Computed values

[PET-OMat-S (machine-learned potential)] Co3GeSnS2 (R-3m, No. 166): volume = 14.8 Å³ per atom
[MACE-MPA-0 (machine-learned potential)] AlYSc2P4 (Pmmm, No. 47), 5 GPa: volume = 18.4 Å³ per atom
[PBE+U] VNa5O5 (C2/c, No. 15): volume = 13.6 Å³ per atom
[PBE+D3(BJ)] 1T-hafnium disulfide (P-3m1, No. 164), ε_biax = -1% in the (0001) plane: volume = 21.2 Å³ per atom